When YAM (yttrium aluminium monoclinic) (compare: mixture) is calculated with PBEsol against the same mixture relaxed again, the PBEsol decomposition energy ΔE_decomp (compound minus competing-phase mixture) is 43 meV atom⁻¹. We ran PBEsol against the same mixture relaxed again on La₃Ge₂Si₂ (C2/m) (compare: mixture) and found that its PBEsol decomposition energy ΔE_decomp (compound minus competing-phase mixture) is -2 meV atom⁻¹. When WAl₄ (Cm) (compare: mixture) is calculated with PBEsol against the same mixture relaxed again, the PBEsol decomposition energy ΔE_decomp (compound minus competing-phase mixture) is 18 meV atom⁻¹. We ran PBEsol against the same mixture relaxed again on C15 LaPt₂ (Fd-3m) (compare: mixture) and found that its PBEsol decomposition energy ΔE_decomp (compound minus competing-phase mixture) is -31 meV atom⁻¹.